At the r²SCAN+rVV10 level, PaMg₂Rb₃Se₆ (C2/m, #12) shows a calculated minimum vertical band gap in the presence of SOC of 1.73 eV.